C on Si's site next to interstitial Cr in diamond cubic Si (Fd-3m) (charge 0, Cs symmetry, local vibrational mode: the highest of 2 found about its light atoms) was studied in HSE06 at r²SCAN's lattice (remark: further local modes may be missing), where its harmonic mode frequency ω (64-site supercell, Brillouin zone sampled at one point) equals 735 1/cm. Within r²SCAN+rVV10, the band of the O-H stretch of weakly hydrogen-bonded OH bonded to Si (one mode per cell) at the reacting site before the step O-H* + GaMe3 → O-GaMe2* + CH4 on (101) surface of α-cristobalite SiO$_2$ with 4.9 Q³ silanols/nm² (in-plane cell area of 1.6 nm²) (remark: such values missed their lab check in r2SCAN+rVV10) is found to have a harmonic wavenumber of 3697 1/cm and a harmonic frequency of the deuterated isotopologue (D replacing H) of 2693 1/cm.